Crystal & Space group & Theory & V/N [Å^3/atom] \\
\hline
K$_3$Bi$_3$SnTe$_8$ & R-3m & r²SCAN+rVV10 & 38.0 \\
La$_3$YSn$_{12}$ & P4/mmm & r²SCAN & 27.2 \\
Y$_5$IrTe$_4$ & I4/mmm & r²SCAN+rVV10 & 27.9 \\
CuMg$_2$F$_6$ & Cmce & r²SCAN+U & 10.6 \\
Sc$_3$NiAl$_2$C & Fd-3m & r²SCAN & 15.8 \\
CrFe$_3$Pt$_{12}$ & P4/mmm & r²SCAN & 14.7 \\
Zr$_2$Co$_2$In & P4/mbm & r²SCAN & 17.4 \\
LiAgBr$_2$ & P-4m2 & r²SCAN+rVV10 & 26.9 \\
CsOsF6 & R-3 & r²SCAN & 17.8 \\
K$_2$Ba$_3$Cu$_2$Sb$_2$S$_{10}$ & C2/m & r²SCAN+rVV10 & 25.0 \\
Ba$_2$PdCuN & P4/mmm & r²SCAN & 23.6 \\
Mo2MnSnN & P4/mmm & r²SCAN & 14.0 \\
Rb$_2$SrU$_2$S$_7$ & I4/mmm & r²SCAN+rVV10 & 29.6 \\
Y5FeAg2 & Pbam & r²SCAN & 25.5 \\
FrZnGaF$_6$ & Imma & r²SCAN & 15.4 \\
Na$_7$Ta(SO$_4$)$_6$ & R-3 & r²SCAN & 13.1 \\